Simulation summary

HSE06+SOC predicts that Ba5Bi2O2 (space group P4/mmm) has a Seebeck coefficient at zero doping and 300 K with 1/τ(E) ∝ DOS(E) of 120 μV/K, a Seebeck coefficient at zero doping and 600 K with 1/τ(E) ∝ DOS(E) of 67 μV/K and a Seebeck coefficient at zero doping and 900 K with 1/τ(E) ∝ DOS(E) of 37 μV/K.

r2SCAN+SOC gives holes in monoclinic TaLi5O5 (space group C2/m) an absolute Seebeck coefficient S(T = 300 K) at doping level N = 1e+18 cm⁻³ of 739 μV/K, an absolute Seebeck coefficient S(T = 300 K) at doping level N = 1e+19 cm⁻³ of 540 μV/K, an absolute Seebeck coefficient S(T = 300 K) at doping level N = 1e+20 cm⁻³ of 344 μV/K and an absolute Seebeck coefficient S(T = 300 K) at doping level N = 1e+21 cm⁻³ of 158 μV/K.

r2SCAN+SOC gives holes in trigonal MoW2S6 (space group P3m1) (remark: The undoped crystal's own electrons and holes change the coefficient by 10 μV/K or more up to 10¹⁸ per cm³ at 900 K, and the second set's often at heavier doping and lower temperature too. Those values hang on the gap, and on giving electrons and holes the same relaxation time. r2SCAN usually makes a gap too narrow. HSE06 gives these bands a gap of 1.35 eV) an absolute Seebeck coefficient S(T = 600 K) at doping level N = 1e+18 cm⁻³ of 542 μV/K, an absolute Seebeck coefficient S(T = 600 K) at doping level N = 1e+19 cm⁻³ of 344 μV/K, an absolute Seebeck coefficient S(T = 600 K) at doping level N = 1e+20 cm⁻³ of 157 μV/K and an absolute Seebeck coefficient S(T = 600 K) at doping level N = 1e+21 cm⁻³ of 64 μV/K.

r2SCAN+rVV10 predicts that monoclinic AuAsO2 (space group C2) (evaluated at temperature T = 300 K) has a median mean free path Λ of thermal energy carriers of 14 nm, a v_median of heat-carrying phonons of 1.6 km/s and a median lifetime of heat-carrying phonons of 9.9 ps.

r2SCAN+U and HSE06 gives monoclinic MoInSr2O6 (space group P2_1/c) an electronic contribution to the dielectric constant of 4.44, a lattice contribution to the static dielectric constant of 18.1, a refractive index of 2.11, a birefringence magnitude of 0.014, a below-gap reflectance of 0.127 and an electronic polarizability α_e of 16.9 Å³ per formula unit.

r²SCAN predicts that B1 AlN (evaluated at temperature T = 600 K) has a 50% thermal conductivity accumulation frequency of 259 cm-1 and a 90% thermal conductivity accumulation frequency of 513 cm-1.

r²SCAN gives tetragonal Al6AuCuY2 (space group P4mm) an unscreened plasma frequency of 4.3 eV, an rms Fermi velocity of 0.74 ×10⁶ m/s, an electron–phonon coupling-weighted log-average phonon energy ħω_log of 16 meV, a coupling-weighted RMS phonon energy of 23 meV, a λ⟨ω²⟩ of 130 meV² and a phonon energy ħω where cumulative λ(ω) reaches λ/2 of 15 meV.

r2SCAN+SOC predicts that holes in orthorhombic Nd4O4Se3 (space group Amm2) has an absolute Seebeck coefficient S(T = 600 K) at doping level N = 1e+18 cm⁻³ of 718 μV/K, an absolute Seebeck coefficient S(T = 600 K) at doping level N = 1e+19 cm⁻³ of 520 μV/K, an absolute Seebeck coefficient S(T = 600 K) at doping level N = 1e+20 cm⁻³ of 324 μV/K and an absolute Seebeck coefficient S(T = 600 K) at doping level N = 1e+21 cm⁻³ of 130 μV/K.